According to r2SCAN+rVV10, tetrakis(dimethylamino)titanium on the bare (111) face of Al (coverage 0.91 per nm², intact) (remark: partly dissociated, with a bond stretched by over 18%) has an E_def(surface) of 0.57 eV, an adsorbate contribution to the deformation energy of 3.31 eV, an adsorbate-surface interaction energy relative to the deformed fragments of -5.15 eV and a dispersion component of the adsorption energy from the nonlocal correlation functional of -0.85 eV.

According to DD-PBE0 on HSE06 geometries, a Mn_i center in diamond-cubic germanium (at the measured lattice, charge +1, spin 2, about C3v symmetry, nucleus: Ge with 4 Ge at 2.43 to 2.44 Å, 5.02 Å from the atom with the most spin, mean of 3 alike) has a N↑ − N↓ in the atom's Voronoi cell of 0.015 electrons.

At the dielectric-dependent r2SCAN hybrid on r2SCAN geometries level, manganese impurity on a silicon site at a pure-edge Lomer dislocation in cubic silicon [#227] (Burgers vector 1/2⟨110⟩, line along ⟨110⟩, glide plane (001), core structure: 5/7 ring, one defect per 15.4 Å of line) (remark: the same calculation in r2SCAN missed its lab check; may be much too strong, as the cell's other dislocations add to the shear; the crystal between the cell's cores is strongly sheared) shows a binding energy to the dislocation (positive = attractive) for a mid-gap Fermi level, charge state -1 at the core and 0 in the bulk of 1.49 eV.

At the r²SCAN level, a Ga atom (with a share of the trapped electrons; neighbours O at 1.88, 1.88 and 2.07 Å; nearest metal In at 2.72 Å; 1.45 Å from the defect) at an O vacancy (charge 0; the missing O was bonded to 2 In and 1 Ga; nearest metals Ga at 1.5 Å, In at 2.4 Å, In at 2.5 Å, Zn at 2.9 Å and Ga at 2.9 Å) in amorphous In-Ga-Zn oxide (In:Ga:Zn = 2:3:1) (remark: such values missed their lab check; a learned potential made the glass) shows a quadrupole interaction constant C_Q of the ⁷¹Ga nucleus of 22.6 MHz and a η_Q of 0.11.

At the PBE0-D3(BJ)/SMD//B3LYP-D4 with 12 explicit outer waters level, the aqueous equilibrium [Ba(H2O)9]²⁺ + C2H4NO2⁻ ⇌ [Ba(C2H4NO2)(H2O)8]⁺ + H2O (ligand, in any protonation state: glycinate) (remark: the same calculation in ωB97M-V/SMD missed its lab check; the method's mean absolute error on like measurements is 3.3 log units) shows a log₁₀ K_bind (25 °C) of 3.1.

At the r2SCAN on HSE06 geometries level, a Nb_C center in cubic carbon [#227] (charge -1, spin 1, about Td symmetry, nucleus: C with 4 C at 1.54 to 1.56 Å, 2.96 Å from the atom with the most spin, mean of 12 alike) (remark: in a test radical the isotropic part was over 25% off the all-electron value) shows an isotropic ¹³C hyperfine coupling constant of 1.52 MHz and a dipolar ¹³C hyperfine coupling constant T (A∥ = a_iso + 2T) of 0.56 MHz.

At the HSE level, a P_Se center in 2H-tungsten diselenide (2H polytype, at the measured lattice, charge 0, C3v symmetry) shows a ⟨d(P–W)⟩ over 3 W neighbors of the defect P of 2.393 Å.

According to HSE06 ΔSCF on r2SCAN geometries, a Zn atom (neighbours O at 1.96, 2.00, 2.02 and 2.02 Å; nearest metal Zn at 3.07 Å) in amorphous In-Zn-O with In:Zn = 1:5 (defect-free, quenched sample 6) (remark: not checked against measurements; a learned potential made the glass) has a ΔE_B(Zn 2p) with respect to the pristine-film Zn average of -0.08 eV.

At the ωB97M-V//ωB97X-D3(BJ) level, the gas-phase dissociative ionization e⁻ + PCl2(hmds) → PCl(hmds) + Cl⁺ + 2 e⁻ (hmds: bis(trimethylsilyl)amido) (remark: not checked against measurements) shows a thermodynamic energy threshold E_thr at 0 K of 16.43 eV.

At the HSE level, Sn on Ga's site with added H near the interface of amorphous Al2O3 on β-Ga2O3(-201) (0.5 Å into the β-Ga2O3 from interface 1) (remark: one site in one model; one charge is only metastable; this method missed its lab check) shows a (+2/+1) CTL referenced to the VBM of β-Ga2O3 of 4.23 eV.

According to ωB97M-V/SMD//B3LYP-D4, the second intermediate in the aqueous cleavage of the Ta-O bond of TaO(OH)2-OTaO(OH)2 (a cluster model of Ta2O5) by H3PO4 (4 further explicit waters, etchant at 1 mol/L, a path on which the metal first binds the new group; at this point: with the bond whole and a new group other than water on the metal) has a Wiberg index of the scissile Ta–O bond to the leaving group of 0.72, an IAO charge on the central Ta atom of 1.98 e and an intrinsic atomic orbital (IAO) charge of the departing oxygen of -0.78 e.

At the rev-vdW-DF2 level, S_Mo in MoSi2(10-11) (hexagonal, Si termination, site depth 1.7 Å) (S relaxes off the site) (remark: metastable, as the impurity lies lower away from the site) shows a vertical offset of S above the highest atoms of the clean substrate of 0.31 Å, a S displacement from the ideal lattice site of 2.36 Å, a d_min(S–Si) of 2.14 Å, a Bader net atomic charge Q(S) of -1.00 e and a largest host-lattice atomic displacement u_max of 0.93 Å.

At the RPBE on r2SCAN geometries level, a Be_Ti center in hexagonal AlTi2N [#194] (remark: not checked against measurements) shows a heat of solution of beryllium (references: bulk Be and bulk Ti) of 2.53 eV.

At the GGA-PBEsol level, hexagonal cobalt [#194] (in uniaxial strain normal to (10-10), lateral lattice held) shows a volume strain ε_V in tension at ε = 1.2% of 1.2 %, a volume strain ε_V in tension at ε = 3% of 3.0 %, a volume strain ε_V in tension at ε = 6% of 6.0 %, a volume strain ε_V in tension at ε = 9% of 9.0 % and a volume strain ε_V in tension at ε = 12% of 12.0 %.

According to rev-vdW-DF2, solid Fe(C10H14N)2 (C10H14N has SMILES c1cc[c-](CN2CCCC2)c1) (molecular crystal, space group Pbcn, 4 formula units per primitive cell) has a density ρ of 1.393 g/cc, a length of the shortest crystallographic axis of 7.834 Å, a second-largest lattice constant of 12.094 Å and a longest lattice parameter of 17.729 Å.

At the HSE level, an O vacancy near the o-HfO2(100)/a-SiO2 interface (1.9 Å into the amorphous SiO2 from interface 1, total charge 0, reaction: Si-Si + H2 → Si-H + H-Si) (remark: one path at one site in one model; may include a change elsewhere in the stack; not checked against measurements) shows an energy of the reaction-path starting point relative to the neutral site and H2 at infinite separation of 0.23 eV and a ΔE_TS vs. neutral site + H2(g) of 2.64 eV.

At the GGA-PBEsol level, the band of the antisymmetric C-H stretch of CH3 bonded to Al and Rh (2 modes per cell) at the reacting site after the step AlMe3 → AlMe2* + Me* on clean Rh(111) (1.0 nm² cell) (remark: such values missed their lab check in r2SCAN+rVV10; the product may have lower forms) shows an intensity-weighted harmonic frequency ΣI_iω_i/ΣI_i of 2924 1/cm.

At the r2SCAN+rVV10 level, a short-circuited Mo(110)/ZrO2(001)/Mo(110) capacitor with a polar Pca2_1 film (10 cation planes thick, bcc Mo strained to fit the film, abrupt single-domain model, polarization counted from cubic fluorite, at the interface that the polarization points toward) (remark: not checked against measurements; the film reconstructed here) shows an O(film)–Mo(electrode) contacts per unit interface area of 11.3 per nm², a smallest interatomic separation between film-side O and electrode-side Mo of 2.08 Å, a ⟨d⟩ of O(film)–Mo(electrode) contacts of 2.16 Å, a Zr(film)–Mo(electrode) contacts per unit interface area of 27.5 per nm², a smallest interatomic separation between film-side Zr and electrode-side Mo of 2.79 Å and a ⟨d⟩ of Zr(film)–Mo(electrode) contacts of 3.23 Å.

At the ωB97M-V//ωB97X-D3(BJ) level, the protonolysis reaction AlCl3 + CH3C(O)OH → Al(CH3C(O)O)Cl2 + HCl in the gas phase (remark: this method missed its lab check on activation energies) shows a 298 K activation enthalpy for the singlet channel measured from the separated-reactant asymptote of -38.9 kJ mol⁻¹.

According to r²SCAN, an In atom (bonded to 5 O; 3.21 Å from the defect) at interstitial H (charge -1; as H on metal; nearest metals Zn at 1.6 Å, In at 2.4 Å, Ga at 2.9 Å, In at 3.0 Å and In at 3.0 Å) in amorphous InGaZnO_x (In/Ga/Zn molar ratio 4/1/1) (remark: such values missed their lab check, which had only other elements; a learned potential made the glass; usually not the lowest form at this charge) has a ¹¹⁵In quadrupolar coupling constant C_Q of -221 MHz and a η_Q of 0.50.

At the DD-PBE0 on HSE06 geometries level, P on Si's site next to Ti on Si's site in beta-Si3N4 [P63/m] (charge -2, spin 1/2, about C1 symmetry, nucleus: Si with 4 N at 1.69 to 1.76 Å, 3.02 Å from the atom with the most spin) (remark: the isotropic part lacks core polarization) shows a ²⁹Si Fermi contact term of -15.7 MHz and an axial component b of the ²⁹Si hyperfine tensor (A∥ = a + 2b) of -0.71 MHz.

According to HISS, Sr on Hf's site in HfZrO4 [Pc] (net spin 1 μB at charge +1 and 0 μB at charge 0) (remark: the same atoms are lower as another defect; such barriers missed their lab check, and real ones can be far lower) has a classical electron-capture energy barrier from the crossing of the configuration-coordinate curves, initial charge +1 of 2.50 eV and a Marcus barrier height for electron trapping at the defect with charge +1 of 2.48 eV.

At the r²SCAN level, an O atom (bonded to 3 In and 1 Ga; to 2 In and 1 Ga without the defect; 2.74 Å from the defect) at interstitial H (charge -1; as H on metal; nearest metals Ga at 1.6 Å, Ga at 2.9 Å, In at 3.0 Å, Zn at 3.5 Å and Ga at 3.5 Å) in amorphous In-Ga-Zn oxide (In:Ga:Zn = 3:2:1) (remark: not checked against measurements; a learned potential made the glass; usually not the lowest form at this charge; without the cell's charged background, about 0.2 eV higher per unit of positive charge; with the core hole its sign may differ) shows an O 1s BE shift (initial state only) vs. mean O BE of the defect-free film of -0.27 eV and a change in the atom's initial-state O 1s binding energy on introducing the defect of 0.20 eV.

At the r²SCAN level, diffusion of the pair of substitutional W and a vacancy on Si sites in bulk fluorite NiSi2 (remark: not checked against measurements) shows an activation energy for migration of 2.48 eV.